Relaxed structures from a DFT study of C on P's site at the In core of the 30° Shockley partial in InP (F-43m)

They can include metastable forms and reference structures, such as a clean host or a free molecule. Learned potentials proposed many of the starting structures, and made any amorphous part.

The defect in the dipole's cell (CIn288P287, charge -1), relaxed in r2SCAN:
576
Lattice="22.3452 -20.4671 0.9988 21.172 20.4671 -0.9253 0 0 16.707" pbc="T T T"
P 12.995 9.815 -0.421
In 27.554 7.208 -0.257
P 27.514 9.768 -0.257
In 15.426 10.646 -0.281
In 29.908 10.639 -0.341
P 15.457 13.203 -0.261
P 17.894 6.391 -0.228
P 25.145 6.368 -0.195
In 20.315 7.228 -0.191
P 20.283 9.783 -0.208
In 22.696 10.628 -0.203
P 22.695 13.185 -0.165
In 25.101 14.033 -0.199
In 17.877 14.051 -0.179
In 25.226 3.81 -0.135
P 17.93 16.609 -0.107
P 25.125 16.59 -0.116
In 20.358 17.468 -0.068
In 15.861 0.447 0.036
In 22.951 0.41 0.026
P 13.523 -0.477 0.142
In 28.041 -2.987 0.217
P 32.969 -3.736 0.324
In 13.55 -3.033 0.296
In 11.176 -6.568 0.485
In 32.964 -6.306 0.468
P 11.226 -4.051 0.496
P 8.736 -7.284 0.621
In 6.341 -3.005 0.738
In 35.404 -2.955 0.816
P 6.391 -0.441 0.872
In 4.055 0.47 0.993
P 42.948 -0.44 1.095
In 40.547 0.418 1.153
P 4.405 3.005 1.246
P 35.615 -0.416 1.28
In 6.857 3.838 1.306
P 6.921 6.393 1.421
In 35.925 3.874 1.511
P 9.975 -0.635 1.633
P 35.969 6.43 1.557
In 9.359 7.217 1.616
P 11.892 2.928 1.718
P 33.521 3.118 1.689
In 31.147 7.281 1.703
P 31.13 9.83 1.731
In 11.795 10.685 1.662
In 14.301 3.838 1.843
P 14.24 6.395 1.759
P 28.767 6.369 1.824
In 16.667 7.236 1.849
P 16.648 9.792 1.818
In 26.312 10.62 1.839
In 28.84 3.802 1.88
P 21.526 6.376 1.905
In 23.94 7.219 1.894
P 23.903 9.777 1.883
In 19.069 10.638 1.877
P 19.085 13.196 1.912
P 26.303 13.179 1.875
In 21.498 14.047 1.932
P 31.265 -0.462 1.982
P 19.186 2.977 1.955
P 26.434 2.96 1.958
In 21.603 3.82 1.971
P 21.551 16.605 2.018
In 23.963 17.468 1.996
P 24.187 -0.445 2.112
In 12.244 0.416 2.143
In 19.354 0.427 2.137
In 26.594 0.404 2.072
In 21.928 -16.622 2.248
P 16.95 -0.423 2.188
P 19.523 -17.487 2.294
P 22.004 -14.062 2.335
In 24.419 -13.209 2.341
In 22.002 -6.391 2.341
P 21.943 -3.836 2.265
In 17.108 -2.978 2.303
In 24.365 -2.997 2.27
In 33.511 0.647 2.332
In 17.198 -13.197 2.397
P 24.446 -10.651 2.373
P 17.203 -10.64 2.427
In 19.612 -9.794 2.376
In 26.869 -9.803 2.417
P 19.588 -7.236 2.359
P 26.862 -7.246 2.386
In 14.754 -6.404 2.449
P 14.712 -3.845 2.411
P 29.243 -3.84 2.361
In 31.669 -2.961 2.369
In 29.29 -6.395 2.456
In 9.96 -3.102 2.478
P 31.727 -10.678 2.56
In 12.375 -9.822 2.567
P 12.358 -7.27 2.61
P 34.16 -7.212 2.598
In 7.53 -6.436 2.717
In 36.594 -6.396 2.822
P 7.555 -3.883 2.777
In 7.821 0.433 2.804
P 36.651 -3.839 2.904
In 39.093 -3.013 3.007
P 2.967 -0.439 3.099
P 39.369 -0.463 3.233
In 0.575 0.434 3.156
In 36.975 0.365 3.341
P 8.133 2.932 3.378
P 37.096 2.954 3.568
In 10.591 3.733 3.745
P 10.583 6.315 3.729
In 34.775 7.262 3.664
In 32.383 3.977 3.805
P 32.345 6.509 3.794
In 12.999 7.224 3.835
P 13.002 9.794 3.774
In 29.925 10.655 3.831
In 27.564 7.221 3.916
P 27.526 9.782 3.917
In 15.428 10.642 3.9
P 15.452 13.201 3.925
P 15.524 2.979 3.971
P 30.04 2.955 3.966
In 17.955 3.822 4.027
In 25.229 3.813 4.04
P 17.885 6.379 3.951
P 25.155 6.372 3.979
In 20.307 7.225 3.986
P 20.282 9.784 3.968
In 22.697 10.634 3.973
P 22.709 13.195 4.011
In 17.875 14.043 4.007
In 25.119 14.05 3.977
In 30.136 0.372 4.118
P 22.822 2.966 4.066
P 17.937 16.6 4.106
P 25.179 16.614 4.059
In 20.355 17.463 4.122
P 27.741 -0.458 4.206
P 20.592 -0.437 4.211
In 15.662 0.433 4.238
In 22.992 0.413 4.195
P 23.126 -17.475 4.335
In 25.546 -16.611 4.341
In 18.313 -16.633 4.393
P 25.628 -14.054 4.435
In 20.795 -13.21 4.43
P 23.214 -7.241 4.438
P 18.329 -3.837 4.383
P 25.579 -3.846 4.385
In 20.737 -2.99 4.351
In 28.005 -3 4.431
P 13.221 -0.431 4.37
P 18.388 -14.067 4.473
In 28.053 -13.204 4.502
P 20.814 -10.648 4.463
P 28.092 -10.643 4.518
In 16.003 -9.801 4.527
In 23.23 -9.799 4.458
P 15.978 -7.247 4.52
In 18.383 -6.393 4.451
In 25.638 -6.402 4.466
In 13.476 -2.983 4.477
P 13.603 -10.659 4.622
In 30.522 -9.788 4.631
P 30.535 -7.219 4.571
P 32.981 -3.724 4.56
In 11.114 -6.361 4.672
In 32.956 -6.305 4.66
P 11.058 -3.767 4.689
P 8.731 -7.257 4.796
In 6.424 -2.998 4.907
In 35.45 -2.975 5.008
P 6.733 -0.437 4.998
In 4.285 0.429 5.136
In 33.598 0.644 5.132
P 42.879 -0.444 5.289
In 40.486 0.425 5.368
P 4.442 2.983 5.413
P 35.847 -0.476 5.48
In 6.88 3.822 5.464
P 6.932 6.383 5.585
In 35.954 3.887 5.677
P 35.979 6.44 5.741
In 9.363 7.217 5.787
In 11.793 10.686 5.844
P 11.84 2.893 5.927
P 33.567 3.099 5.863
In 31.14 7.292 5.9
P 31.128 9.838 5.911
In 14.272 3.808 6.036
In 28.828 3.809 6.041
P 14.225 6.372 5.951
P 28.761 6.375 6.002
In 16.656 7.223 6.027
P 16.644 9.782 5.999
In 26.31 10.616 6.013
P 19.192 2.976 6.128
P 26.425 2.961 6.136
In 21.608 3.819 6.144
P 21.527 6.375 6.077
In 23.941 7.217 6.065
P 23.901 9.775 6.057
In 19.066 10.631 6.056
P 19.087 13.189 6.092
P 26.296 13.172 6.056
In 21.501 14.045 6.106
P 31.483 -0.391 6.198
P 21.559 16.605 6.197
In 23.97 17.477 6.16
P 16.971 -0.433 6.282
P 24.164 -0.448 6.31
In 19.369 0.426 6.27
In 26.562 0.404 6.29
In 21.918 -16.617 6.429
P 19.51 -17.482 6.474
P 22 -14.058 6.513
In 24.413 -13.197 6.52
P 24.448 -10.64 6.549
P 19.587 -7.234 6.545
In 22.002 -6.392 6.524
P 14.712 -3.855 6.535
P 21.945 -3.836 6.456
P 29.275 -3.815 6.547
In 17.107 -2.986 6.456
In 24.369 -2.998 6.469
In 17.207 -13.192 6.575
P 17.205 -10.635 6.612
In 19.614 -9.791 6.558
In 26.872 -9.791 6.599
P 26.874 -7.233 6.566
In 14.759 -6.412 6.606
In 29.304 -6.376 6.649
In 31.702 -2.914 6.628
In 12.103 0.409 6.566
P 31.728 -10.679 6.739
In 12.376 -9.829 6.703
P 12.361 -7.278 6.699
P 34.157 -7.212 6.78
In 7.524 -6.451 6.905
In 9.923 -3.1 6.917
In 36.591 -6.4 7.015
P 7.523 -3.903 6.997
P 36.644 -3.845 7.113
In 39.077 -2.997 7.204
P 3 -0.427 7.191
In 7.678 0.451 7.231
In 0.6 0.434 7.28
P 39.309 -0.444 7.457
In 36.913 0.443 7.611
P 8.089 2.97 7.581
P 9.93 -0.626 7.743
P 37.098 3.002 7.762
In 34.763 7.273 7.843
In 10.56 3.756 7.943
P 10.574 6.334 7.91
In 32.366 3.898 7.953
P 32.352 6.455 7.96
In 12.991 7.242 8.018
P 12.992 9.816 7.966
In 29.908 10.64 8.011
P 15.555 2.981 8.144
P 30.011 2.969 8.139
P 17.894 6.391 8.127
In 27.553 7.211 8.096
P 20.283 9.783 8.146
P 27.513 9.77 8.095
In 15.427 10.64 8.081
In 22.697 10.628 8.149
P 15.458 13.197 8.107
P 22.814 2.965 8.245
In 17.971 3.839 8.199
In 25.225 3.811 8.221
P 25.144 6.369 8.157
In 20.315 7.228 8.161
P 22.696 13.185 8.19
In 17.878 14.048 8.183
In 25.101 14.033 8.154
P 25.125 16.59 8.239
In 30.224 0.409 8.265
P 17.933 16.605 8.293
In 20.36 17.468 8.304
P 20.54 -0.432 8.395
P 27.81 -0.443 8.362
In 15.861 0.447 8.389
In 22.95 0.41 8.381
P 23.135 -17.475 8.503
In 25.556 -16.612 8.501
In 20.711 -2.985 8.526
P 13.522 -0.477 8.495
In 18.326 -16.624 8.583
P 25.632 -14.055 8.601
In 20.799 -13.205 8.611
P 20.823 -10.645 8.642
In 23.237 -9.793 8.638
P 23.225 -7.235 8.615
In 18.366 -6.389 8.63
In 25.647 -6.386 8.645
P 18.3 -3.831 8.561
P 25.621 -3.83 8.57
In 13.549 -3.033 8.648
In 28.067 -2.986 8.643
P 18.394 -14.061 8.654
In 28.06 -13.213 8.669
P 28.094 -10.651 8.693
In 15.986 -9.797 8.706
P 15.957 -7.237 8.701
P 13.576 -10.633 8.801
In 30.52 -9.783 8.808
P 30.534 -7.217 8.759
In 11.176 -6.568 8.838
P 11.226 -4.05 8.848
P 32.96 -3.734 8.813
In 32.963 -6.306 8.852
P 8.736 -7.283 8.973
In 6.341 -3.005 9.093
In 35.409 -2.949 9.195
P 6.391 -0.44 9.228
In 4.055 0.472 9.349
P 42.953 -0.441 9.456
In 40.553 0.417 9.525
P 35.612 -0.408 9.628
P 4.407 3.007 9.601
In 6.858 3.843 9.66
P 6.923 6.399 9.776
In 35.925 3.869 9.879
P 35.969 6.426 9.914
P 9.975 -0.635 9.986
P 33.519 3.118 10.039
In 9.36 7.227 9.973
In 11.781 10.73 10.038
P 11.892 2.927 10.073
P 14.242 6.393 10.119
In 31.146 7.283 10.055
P 31.13 9.832 10.083
In 14.302 3.837 10.199
In 28.834 3.814 10.24
P 28.764 6.379 10.179
In 16.668 7.236 10.206
In 23.939 7.22 10.246
P 16.651 9.792 10.178
P 23.903 9.777 10.235
In 19.07 10.636 10.233
In 26.312 10.622 10.191
P 26.304 13.18 10.228
P 19.185 2.976 10.308
P 26.431 2.963 10.312
In 21.601 3.82 10.323
P 21.526 6.376 10.257
P 19.086 13.193 10.272
In 21.498 14.044 10.288
P 31.303 -0.569 10.366
In 26.591 0.405 10.436
P 21.556 16.603 10.382
In 23.966 17.468 10.354
P 16.948 -0.424 10.54
P 24.183 -0.444 10.467
In 12.244 0.416 10.497
In 19.352 0.427 10.489
In 21.93 -16.621 10.606
P 21.938 -3.836 10.618
In 24.359 -2.996 10.627
P 19.525 -17.487 10.655
P 22.006 -14.061 10.69
In 24.422 -13.206 10.697
P 24.451 -10.647 10.727
In 19.611 -9.794 10.731
P 19.586 -7.237 10.713
P 26.869 -7.239 10.742
In 22.001 -6.391 10.695
In 17.106 -2.978 10.654
In 33.495 0.649 10.688
In 17.198 -13.198 10.753
P 17.202 -10.641 10.781
In 26.874 -9.795 10.775
In 14.753 -6.404 10.802
In 29.292 -6.368 10.838
P 14.71 -3.845 10.763
P 29.344 -3.818 10.752
In 9.961 -3.101 10.831
P 31.727 -10.668 10.919
In 12.375 -9.822 10.92
P 12.357 -7.269 10.963
P 34.13 -7.163 11
In 7.531 -6.436 11.07
P 7.557 -3.883 11.13
In 31.874 -3.059 11.072
In 36.573 -6.383 11.174
In 7.823 0.435 11.157
P 36.588 -3.833 11.302
In 39.039 -3.013 11.39
P 2.969 -0.438 11.456
In 0.577 0.435 11.516
P 39.35 -0.465 11.591
In 36.941 0.33 11.726
P 8.135 2.935 11.732
P 37.089 2.931 11.932
In 34.773 7.263 12.017
In 10.592 3.737 12.099
P 10.584 6.32 12.082
P 32.344 6.51 12.146
P 13.001 9.805 12.127
In 32.376 3.976 12.153
In 12.998 7.235 12.188
In 29.925 10.655 12.184
P 30.037 2.95 12.311
P 15.526 2.976 12.325
P 17.888 6.377 12.305
P 25.153 6.375 12.332
In 20.309 7.224 12.34
In 27.56 7.228 12.27
P 20.285 9.782 12.322
P 27.525 9.787 12.271
In 22.699 10.632 12.327
In 15.425 10.656 12.254
P 15.439 13.212 12.28
In 25.121 14.05 12.331
In 30.149 0.361 12.441
P 22.819 2.968 12.419
In 17.956 3.821 12.382
In 25.225 3.816 12.392
P 22.712 13.192 12.365
In 17.862 14.042 12.36
P 25.186 16.613 12.413
In 22.985 0.415 12.545
P 17.925 16.598 12.461
In 20.343 17.463 12.476
P 27.746 -0.465 12.554
P 20.586 -0.437 12.563
In 15.662 0.43 12.591
P 23.131 -17.473 12.691
In 25.55 -16.604 12.696
P 18.323 -3.838 12.735
P 25.577 -3.846 12.734
In 20.73 -2.99 12.702
P 13.222 -0.432 12.723
In 18.302 -16.643 12.752
P 18.385 -14.074 12.828
P 25.635 -14.046 12.789
In 20.791 -13.213 12.784
P 20.813 -10.651 12.817
In 23.229 -9.8 12.811
P 23.211 -7.243 12.791
In 18.381 -6.394 12.804
In 25.635 -6.4 12.817
In 13.477 -2.984 12.83
In 28.013 -3.016 12.77
In 28.061 -13.187 12.855
P 28.112 -10.624 12.872
In 16.002 -9.801 12.88
P 15.977 -7.247 12.873
P 30.588 -7.166 12.922
P 13.602 -10.658 12.975
In 30.541 -9.736 12.983
In 11.114 -6.36 13.025
In 32.956 -5.995 12.998
P 11.058 -3.767 13.042
C 32.965 -3.75 12.956
P 8.732 -7.257 13.15
In 35.1 -3.068 13.308
In 6.429 -2.997 13.261
P 6.736 -0.437 13.351
In 4.288 0.431 13.49
In 33.599 0.661 13.487
P 42.87 -0.443 13.643
In 40.473 0.418 13.723
P 35.788 -0.564 13.829
P 4.445 2.986 13.766
In 6.882 3.827 13.817
P 6.936 6.389 13.937
In 35.95 3.891 14.028
P 35.977 6.443 14.094
In 9.365 7.229 14.137
P 33.562 3.111 14.214
In 11.785 10.737 14.175
P 11.841 2.893 14.279
P 14.228 6.37 14.298
In 31.14 7.291 14.253
P 16.645 9.784 14.348
P 31.127 9.837 14.265
In 14.273 3.806 14.387
In 28.825 3.813 14.381
P 21.528 6.375 14.433
P 28.76 6.378 14.352
In 16.656 7.226 14.379
In 23.941 7.217 14.421
P 23.902 9.774 14.412
In 19.067 10.631 14.407
In 26.311 10.616 14.369
P 19.088 13.188 14.44
P 26.298 13.173 14.411
P 31.49 -0.434 14.502
P 19.193 2.976 14.482
P 26.423 2.962 14.485
In 21.607 3.819 14.499
In 21.5 14.044 14.457
P 21.563 16.603 14.541
In 23.972 17.477 14.509
P 16.97 -0.434 14.637
In 19.368 0.425 14.625
In 26.555 0.404 14.622
In 31.809 -3 14.697
P 24.157 -0.448 14.658
P 19.508 -17.488 14.829
In 21.915 -16.618 14.783
P 21.935 -3.838 14.806
In 17.106 -2.987 14.811
In 24.355 -2.999 14.808
P 21.999 -14.059 14.866
In 17.205 -13.192 14.928
In 24.413 -13.197 14.873
P 24.45 -10.64 14.902
In 19.612 -9.792 14.911
In 26.875 -9.789 14.948
P 19.584 -7.235 14.898
P 26.874 -7.232 14.915
In 21.999 -6.393 14.876
P 14.712 -3.855 14.89
P 29.314 -3.806 14.869
In 12.104 0.409 14.919
P 17.204 -10.636 14.966
In 14.759 -6.411 14.96
In 29.303 -6.363 14.972
P 31.732 -10.666 15.085
In 12.375 -9.828 15.056
P 12.36 -7.277 15.052
P 34.137 -7.16 15.08
In 7.525 -6.452 15.259
In 9.925 -3.1 15.272
In 36.567 -6.371 15.369
P 7.526 -3.903 15.351
P 36.565 -3.819 15.392
In 39.011 -2.997 15.527
P 2.999 -0.427 15.542
In 0.599 0.434 15.629
In 7.68 0.452 15.584
P 39.28 -0.446 15.805
In 36.869 0.421 15.925
P 8.09 2.971 15.933
P 9.931 -0.626 16.097
P 37.088 2.986 16.107
In 34.76 7.276 16.194
In 10.56 3.757 16.294
In 32.363 3.895 16.307
P 10.574 6.335 16.258
P 32.352 6.453 16.315
In 12.993 7.243 16.358
In 30.209 0.404 16.535
P 15.556 2.981 16.497
P 30.008 2.966 16.474
P 22.816 2.965 16.6
In 17.971 3.84 16.553
P 20.541 -0.432 16.75
P 27.798 -0.442 16.696
P 23.135 -17.476 16.854
In 18.315 -16.631 16.932
In 25.556 -16.612 16.853
P 18.3 -3.83 16.916
P 25.604 -3.836 16.905
In 20.712 -2.985 16.88
P 18.389 -14.066 17.006
P 25.632 -14.056 16.953
In 20.795 -13.208 16.963
In 28.061 -13.214 17.021
P 28.095 -10.652 17.044
P 20.82 -10.648 16.994
In 23.235 -9.796 16.989
P 23.222 -7.239 16.967
In 18.366 -6.389 16.983
In 25.644 -6.392 16.99
In 15.985 -9.796 17.059
P 15.957 -7.237 17.055
P 30.535 -7.218 17.093
P 13.575 -10.631 17.154
In 30.521 -9.784 17.155
